{"compound": "amorphous form of InGaZnO4", "system": "O atom (bonded to 1 In, 1 Ga and 1 Zn; 3.49 Å from the defect) at interstitial H (charge -1; as H on metal; nearest metals Zn at 1.7 Å, Zn at 1.7 Å, Zn at 2.6 Å, Zn at 2.8 Å and Zn at 3.3 Å)", "method": "LAK on r2SCAN geometries", "remark": "such values missed their lab check; a learned potential made the glass; usually not the lowest form at this charge; includes a lasting rearrangement of the glass", "¹⁷O quadrupole coupling C_Q (eQV_zz/h) [MHz]": 4.50}